Cd3HgZn2Te6 (Cm), (100) in-plane biaxial strain of +3% by PET-MAD-S 1.6 (machine-learned potential) → lowest optical-branch frequency at the BZ center (negative for an imaginary mode) 28.96 cm⁻¹
Pt5IrGe2Si (Amm2) by SevenNet-0 (machine-learned potential) (remark: doubtful: it relaxed to a cell whose proportions differ from the given one's by over 8%) → formation energy per atom -0.43 eV/atom
Ga3Al5As4Bi4 (R3m) by PET-OMAD-S (machine-learned potential) → formation energy per atom -0.07 eV/atom
antifluorite dilithium oxide, +1.5% [111] uniaxial strain by GW (G0W0 from PBE) → calculated E_g 7.29 eV [observed: unstrained Li2O (Fm-3m): band gap = 8.0 eV (single crystal)]